Computed values

LuOH (#166)
functional: DFT (PBEsol)
Voigt–Reuss–Hill shear modulus: 63.03 GPa
isotropic Young's modulus in the Voigt–Reuss–Hill (VRH) scheme: 162.1 GPa
elastic constant C11: 228.6 GPa
elastic constant C12: 104.3 GPa
elastic constant C13: 72.54 GPa

BaCuSeF (#129), on the lattice of SrCuSeF
functional: HSE06 hybrid DFT
calculated minimum direct energy gap: 2.530 eV
m_h* (harmonic average over directions): 0.647 m_e
expt.: BaCuSeF (P4/nmm): band gap 3.0 eV (298 K, bulk, undoped)

Li₂GeTe₃ (#8), Cm order
functional: AK13
remark: doubtful
m_h* (harmonic average over directions): 0.754 m_e

CsRbCu2SbP (P-3m1)
functional: r2SCAN meta-GGA
cell volume per atom: 29.2 A^3/atom

CaPt₂AlSn (#129), -2% uniaxial strain along [110]
functional: DFT (PBEsol)
N(E) within ~0.2 eV of E_F: 0.524 states/eV per atom
strain-induced change in total energy: 1.584 meV atom⁻¹
uniaxial normal stress (compression negative): -1.495 GPa

MgZr₃P (#221)
functional: MACE-MPA-0 (machine-learned potential)
lowest zone-center optical phonon frequency (negative if imaginary): 40.73 cm⁻¹

rhombohedral lanthanum aluminium oxide (#167), +2% biaxial strain in the (10-10) plane
functional: LAK
calculated minimum direct energy gap: 4.542 eV
expt.: unstrained LaAlO3 (perovskite, R-3c): band gap 5.6 eV

W₃TaS₆Te₂ (#44)
functional: r²SCAN+D3(BJ)
ρ: 8.075 g/cm^3
average nearest-neighbor distance: 2.464 Å
a: 3.276 Å
lattice parameter b: 26.10 Å
lattice parameter c: 5.676 Å
mean distance d_avg of the 6 nearest atoms from the Ta site: 2.451 Å